With DFT-HSE06, we obtain for the Te_Ge defect in rhombohedral germanium telluride (remark: further charges may be stable) a transition level (0/+2) above Ev of 0.20 eV and a transition level (0/+2) below Ec of 0.53 eV.
Calculations on the P_Ti defect in a-Ti–O (33.3 at.% Ti and 66.7 at.% O) (mean over sites) with DFT-HSE06 (remark: this method failed its lab check; a learned potential made the glass; the carrier often lies away from the defect) yield an acceptor level (-1/0) above Ev of 3.58 eV, an acceptor level (-1/0) below Ec of 0.66 eV, a transition level (-1/+1) above Ev of 3.51 eV and a transition level (-1/+1) below Ec of 0.73 eV.
Calculations on N on O's site next to a vacancy of O in rhombohedral LaAlO3 (R-3c) with PBE0 (remark: N_O–v_O(+6) may not be converged; N_O–v_O(+5) may not be converged) yield a transition level (+5/+6) above Ev of 0.86 eV.
Calculations on the N_i defect in alpha-NaFeO2-type SrHfN2 with DFT-HSE06 (remark: further charges may be stable) yield a double donor level (+1/+2) above Ev of 0.14 eV, a double donor level (+1/+2) below Ec of 1.05 eV, a transition level (-1/+1) above Ev of 0.83 eV and a transition level (-1/+1) below Ec of 0.36 eV.